Computed values

When Ir(Cu) in 2H-CuScO2 (P6_3/mmc) (1 of 8 replaced) is calculated with GGA-PBEsol, the cell spin magnetic moment is 2 Bohr magnetons.

When neutral V(Mg) (site 2 of 2) in ZnCd3Mg2Se6 (Cm) (cell size N_atoms = 36) is calculated with DFT-LDA (remark: doubtful: the moment doesn't fit the electron count, so bands are partly filled on this k-mesh), the cell spin magnetic moment is 0.993 Bohr magnetons and the highest spin magnetic moment among all atomic sites is 0.109 Bohr magnetons.

We ran mBEEF on Ir(Ni) in hcp nickel (P6_3/mmc) (1 of 36 replaced) (remark: doubtful) and found that its cell spin magnetic moment is 25.42 Bohr magnetons.

We ran r2SCAN+rVV10 on neutral Pd(Hf) (site 1 of 3) in PdCo4Hf5 (P4/mmm) (cell size N_atoms = 40) (remark: doubtful) and found that its cell spin magnetic moment is 12.76 Bohr magnetons.

When S(O) in IrCa4O6 (R-3c) (1 of 24 replaced) is calculated with GGA-PBEsol, the cell spin magnetic moment is 4 Bohr magnetons and the highest spin magnetic moment among all atomic sites is 0.521 Bohr magnetons.

We ran PBEsol+SOC on Ce substituting for Ba in scheelite-type BaWO4 (I41/a) (1 in 4) (remark: doubtful: the moment doesn't fit the electron count, so bands are partly filled on this k-mesh) and found that its cell spin magnetic moment is 1.877 Bohr magnetons, its highest spin magnetic moment among all atomic sites is 1.004 Bohr magnetons and its largest orbital moment magnitude on any atom is 1.003 Bohr magnetons.

We ran r²SCAN on Hg(Tl) in Tl2AgScF6 (I4/m) (1 of 6 replaced) and found that its cell spin magnetic moment is 1 Bohr magnetons and its highest spin magnetic moment among all atomic sites is 0.448 Bohr magnetons.

When V substituting for Ti in Cs2TiF6 (Fm-3m) (1 in 4) is calculated with DFT-LDA, the cell spin magnetic moment is 1 Bohr magnetons and the highest spin magnetic moment among all atomic sites is 1.005 Bohr magnetons.

We ran r²SCAN on a neutral N vacancy (site 2 of 6) in In2AlN3 (P3m1) (36-atom cell) (remark: doubtful: the moment doesn't fit the electron count, so bands are partly filled on this k-mesh) and found that its cell spin magnetic moment is 0.874 Bohr magnetons and its highest spin magnetic moment among all atomic sites is 0.064 Bohr magnetons.

When Ta(Ca) in orthorhombic calcium zirconium trioxide (Pnma) (12.5% Ta-doped) is calculated with GAM, the cell spin magnetic moment is 0.999 Bohr magnetons and the highest spin magnetic moment among all atomic sites is 0.585 Bohr magnetons.

When Mg(Sn) in cubic barium metastannate (1 of 8 replaced) is calculated with r2SCAN+rVV10, the cell spin magnetic moment is 1.984 Bohr magnetons and the highest spin magnetic moment among all atomic sites is 0.195 Bohr magnetons.

We ran TM on Y(Np) in fluorite neptunia (1 of 8 replaced) and found that its cell spin magnetic moment is 20 Bohr magnetons and its highest spin magnetic moment among all atomic sites is 2.927 Bohr magnetons.